DFT results

With ωB97X-D3(BJ), we obtain for an intermediate of the gas-phase protolysis NbI5 + N2H4 → Nb(NH2NH)I4 + HI (singlet, whose only reacting bonds are the old H-N and the new Nb-N) an entropy relative to the separated reactants at 298 K and 1 bar of -177.7 J/(mol K), a r_I–H (extra reactant–reactant bond) of 2.39 Å, a MBO(I–H) for the additional bond between reactants 1 and 2 of 0.24 and a total Hirshfeld charge of the reactant 1 fragment of -0.30 e.

Calculations on the reactant complex of the gas-phase reaction Ru(chd)(CO)2 + Si(OH)2(OSiH3)2 → RuH(OSi(OH)(OSiH3)2)(chd)(CO)2 (singlet; second reactant: a molecular model of a geminal silanol; surface modeled: silica; chd: 1,3-cyclohexadiene) with ωB97X-D3(BJ) yield an entropy relative to the separated reactants at 298 K and 1 bar of -217.1 J/(mol K), a r_Ru–Si (extra reactant–reactant bond) of 2.39 Å, a MBO(Ru–Si) for the additional bond between reactants 1 and 2 of 0.73, a r_Ru–H (extra reactant–reactant bond) of 1.64 Å, a MBO(Ru–H) for the additional bond between reactants 1 and 2 of 0.57 and a total Hirshfeld charge of the reactant 1 fragment of 0.17 e.

Calculations on the WH(O)Cl₃···AlH₂Cl product complex formed by gas-phase ligand exchange between WOCl₄ and AlH₃ (singlet state) with ωB97X-D3(BJ) yield an entropy relative to the separated reactants at 298 K and 1 bar of -136.1 J/(mol K), a r_W–Al (extra reactant–reactant bond) of 3.04 Å, a MBO(W–Al) for the additional bond between reactants 1 and 2 of 0.20, a r_W–H (extra reactant–reactant bond) of 1.99 Å, a MBO(W–H) for the additional bond between reactants 1 and 2 of 0.38 and a r_Cl–Al (extra reactant–reactant bond) of 2.27 Å.

With ωB97X-D3(BJ), we obtain for the BH(CH₃)₂···BH₂CH₃ product complex formed by gas-phase ligand exchange between B(CH₃)₃ and BH₃ (singlet state) an entropy relative to the separated reactants at 298 K and 1 bar of -158.1 J/(mol K), an internuclear distance R(B–B) of the extra bond between the two reacting species of 1.80 Å, a Mayer bond order of the additional B–B bond between the two reactants of 0.33, a r_B–H (extra reactant–reactant bond) of 1.34 Å, a MBO(B–H) for the additional bond between reactants 1 and 2 of 0.45 and a total Hirshfeld charge of the reactant 1 fragment of -0.06 e.

With ωB97X-D3(BJ), we obtain for the product complex of the gas-phase ligand exchange Pt(MeCp)(CH3)3 + AlH3 → PtH(MeCp)(CH3)2 + AlH2(CH3) (singlet state) an entropy relative to the separated reactants at 298 K and 1 bar of -162.0 J/(mol K), a r_Pt–Al (extra reactant–reactant bond) of 2.80 Å, a MBO(Pt–Al) for the additional bond between reactants 1 and 2 of 0.28 and a total Hirshfeld charge of the reactant 1 fragment of 0.12 e.

With ωB97X-D3(BJ), we obtain for an intermediate of the gas-phase ligand exchange WOCl4 + AlH3 → WH(O)Cl3 + AlH2Cl (singlet, with both the old and the new bonds) an entropy relative to the separated reactants at 298 K and 1 bar of -146.7 J/(mol K), a r_W–Al (extra reactant–reactant bond) of 3.09 Å, a MBO(W–Al) for the additional bond between reactants 1 and 2 of 0.19 and a total Hirshfeld charge of the reactant 1 fragment of 0.11 e.

With ωB97X-D3(BJ), we obtain for an intermediate in the gas-phase ligand metathesis AlH(CH₃)₂ + Zn(C₂H₅)₂ → Al(C₂H₅)(CH₃)₂ + ZnH(C₂H₅) (singlet state, old and new bonds both present) an entropy relative to the separated reactants at 298 K and 1 bar of -183.5 J/(mol K), a r_Al–Zn (extra reactant–reactant bond) of 2.52 Å, a MBO(Al–Zn) for the additional bond between reactants 1 and 2 of 0.20 and a total Hirshfeld charge of the reactant 1 fragment of -0.13 e.

With ωB97X-D3(BJ), we obtain for an intermediate in the oxidative addition reaction RhCl(PF₃) + SiH₂Cl₂ → RhH(SiHCl₂)Cl(PF₃) in the gas phase (spin triplet, original bonds retained alongside the new ones) an entropy relative to the separated reactants at 298 K and 1 bar of -152.8 J/(mol K), a r_Rh–Cl (extra reactant–reactant bond) of 2.68 Å, a MBO(Rh–Cl) for the additional bond between reactants 1 and 2 of 0.30, a total Hirshfeld charge of the reactant 1 fragment of -0.09 e and a spin density summed over the first reactant's atoms of 1.80.